compound  system  theory  remark  result
near-interfacial V_O defect containing 2 added Cl atoms, a-SiO₂ on a-InGaZnO₄  d_int = 1.3 Å (in a-InGaZnO₄, from interface #1)  HSE06  one site in one model; shallow levels aren't counted; includes a wider rearrangement of the stack; its depth differs with its charge  stable charge with the Fermi level at the VBM of amorphous InGaZnO4 2 e; stable charge with the Fermi level at the CBM of amorphous InGaZnO4 0.00 e
interstitial-type O defect near the boundary of non-crystalline HfO₂ on non-crystalline InGaZnO₄  6.1 Å into the amorphous InGaZnO4 from interface 1, bonded to 1 In + 1 O + 1 Zn at charge 0, bonded to 3 Ga + 1 In at charge -2  HSE06  one site in one model; shallow levels aren't counted  stable charge with the Fermi level at the VBM of amorphous InGaZnO4 0.00 e; stable charge with the Fermi level at the CBM of amorphous InGaZnO4 -2 e
N-decorated O vacancy near the interface of amorphous Al₂O₃ on amorphous InGaZnO₄  d_int = 0.2 Å (in a-InGaZnO₄, from interface #1)  r²SCAN  one site in one model; shallow levels aren't counted; the defect moves or rebonds away from this site; includes a wider rearrangement of the stack; a more oxidized form may be more stable; its depth differs with its charge  stable charge with the Fermi level at the VBM of amorphous InGaZnO4 5 e